Calculated properties

compound	space group	theory	mean linear thermal expansion at 300 K by r2SCAN [10⁻⁶/K]	mean linear thermal expansion from 300 to 1000 K by r2SCAN [10⁻⁶/K]	mean Grüneisen parameter at 300 K by r2SCAN	thermal pressure coefficient at 300 K by r2SCAN [MPa/K]
HoPd2In	Fm-3m	r²SCAN, quasi-harmonic to first order	16.3	16.5	2.61	5.66